* MnTcO$_{3}$ (R-3): derived from the RPA on the spins' coupling (on r2SCAN+U's orbitals) absolute RPA energy difference between the ferromagnetic state and the lowest-energy competing magnetic order 168 meV per magnetic atom
* Fe$_{7}$(BF$_{4}$)F$_{20}$ (P1): derived from the RPA on the spins' coupling (on r2SCAN+U's orbitals) absolute RPA energy difference between the ferromagnetic state and the lowest-energy competing magnetic order 86 meV per magnetic atom
* Fe$_{9}$F$_{31}$ (R3): derived from the RPA on the spins' coupling (on r2SCAN+U's orbitals) absolute RPA energy difference between the ferromagnetic state and the lowest-energy competing magnetic order 100 meV per magnetic atom